## amorphous SiO2 with 4.1 OH per nm², band of the rock of CH3 bonded to N (the lower in wavenumber of 2 such; 3 modes per cell) at the reacting site after the step O-H* + SiMe3(NMe2) → O-SiMe2(NMe2)* + CH4, 1.5 nm² cell
rev-vdW-DF2 results
remark: such values missed their lab check in r2SCAN+rVV10; one small patch, and a learned potential made the glass; the product may have lower forms
harmonic vibrational frequency (intensity-weighted average): 1110 cm^-1

## otherwise H-passivated Si(001)-(2×1) surface, band of the umbrella of SiH3 bonded to Ge (mixed with the umbrella of SiH3 bonded to Si; one mode per cell) at the reacting site after the step Si2H6(g) → SiH3* + SiH3* (at the two atoms of one dimer (bare Si and bare Ge)), 2.4 nm² surface cell
rev-vdW-DF2 results
remark: the product may have lower forms
harmonic frequency: 819 cm^-1

## sinoite (disilicon dinitride oxide), hydrogen–fluorine defect pair (H_{i}–F_{O}), charge -2, C1 symmetry, local vibrational mode: the only one, mainly a stretch of Si-H
RPBE at r2SCAN's lattice results
remark: the structure may be metastable in r2SCAN
harmonic vibrational frequency: 1783 cm^-1

## gaseous AsO2F⁺, doublet, cation of: fluorodioxoarsenic
ωB97X-D3(BJ) results
vibrational wavenumber in the harmonic approximation (mode 1 out of 6, lowest first): 219 cm^-1
vibrational wavenumber in the harmonic approximation (mode 2 out of 6, lowest first): 222 cm^-1
vibrational wavenumber in the harmonic approximation (mode 3 out of 6, lowest first): 260 cm^-1
vibrational wavenumber in the harmonic approximation (mode 4 out of 6, lowest first): 779 cm^-1
vibrational wavenumber in the harmonic approximation (mode 5 out of 6, lowest first): 847 cm^-1
vibrational wavenumber in the harmonic approximation (mode 6 out of 6, lowest first): 1123 cm^-1

## β-Si3N4(0001) covered with NH2 (6.0 nm⁻²) and NH (6.0 nm⁻²), band of the N-C stretch of CH3 bonded to N (mixed with the C-C stretch of CH3 bonded to C; the 2nd highest in wavenumber of 3 such; one mode per cell) at the reacting site after the step N-H* + Hf(NEtMe)4 → N-Hf(NEtMe)3* + HNEtMe, 1.5 nm² surface cell
r2SCAN+rVV10 results
remark: such values missed their lab check in r2SCAN+rVV10; the product may have lower forms
harmonic frequency: 1044 cm^-1

## beta-Ga2O3 [C2/m], interstitial C, charge +2, C1 symmetry, local vibrational mode: the 2nd highest of 3, mainly a stretch of O-C
r2SCAN results
remark: its lab check passed, but had no case like this
harmonic vibrational frequency: 1285 cm^-1
harmonic LVM frequency (defect carbon as ¹³C instead of ¹²C): 1251 cm^-1
¹⁸O-labelled mode wavenumber in the harmonic approximation (label replacing one ¹⁶O at 1.31 Å from the C of the defect): 1264 cm^-1

## rutile stannic oxide [P4_2/mnm, #136], hydrogen interstitial defect (H_{i}), charge +1, Cs symmetry, local vibrational mode: the 2nd highest of 3, a bend or wag of H across its bond to O
RPBE at r2SCAN's lattice results
harmonic vibrational frequency: 1183 cm^-1

## gaseous CFCl⁻, doublet, anion of: chlorofluoromethylene
ωB97X-D3(BJ) results
vibrational wavenumber in the harmonic approximation (mode 1 out of 3, lowest first): 273 cm^-1
vibrational wavenumber in the harmonic approximation (mode 2 out of 3, lowest first): 473 cm^-1
vibrational wavenumber in the harmonic approximation (mode 3 out of 3, lowest first): 918 cm^-1

## OH-terminated α-Al2O3(0001) with 15.3 bridging OH nm⁻², band of the Si-H stretch of SiH2 bonded to Cl and O (2 modes per cell) at the reacting site after the step O-H* + SiH2Cl2 → O-SiH2Cl* + HCl, 1.4 nm² surface cell
rev-vdW-DF2 results
remark: such values missed their lab check in r2SCAN+rVV10; the product may have lower forms
harmonic vibrational frequency (intensity-weighted average): 2154 cm^-1

## bixbyite indium sesquioxide [Ia-3, #206], carbon–carbon defect pair (CO–CO), charge +4, C1 symmetry, local vibrational mode: the 2nd highest of 6 found about its light atoms
r2SCAN results
remark: its lab check passed, but had no case like this; further local modes may be missing
harmonic vibrational frequency: 1189 cm^-1
harmonic LVM frequency ω of the doubly ¹³C-labeled defect (both ¹²C replaced): 1155 cm^-1

## H2S-covered zinc-blende ZnS(110) (one molecule per topmost Zn, degree of dissociation into SH and H equal to 1/3), band of the S-H stretch of SH bonded to three Zn (2 modes per cell), 1.2 nm² surface cell
r2SCAN+rVV10 results
harmonic vibrational frequency (intensity-weighted average): 2566 cm^-1
ν_anh (Morse estimate): 2444 cm^-1
harmonic wavenumber with deuterium substituted for hydrogen: 1843 cm^-1

## hexagonal lanthanum(III) oxide, aluminum replacing lanthanum (AlLa), charge 0, C3 but nearly C3v symmetry, local vibrational mode: the 2nd highest of 3, mostly of atoms other than the defect's Al
PBEsol at r2SCAN's lattice results
remark: its lab check passed, but had no case like this
harmonic vibrational frequency: 635 cm^-1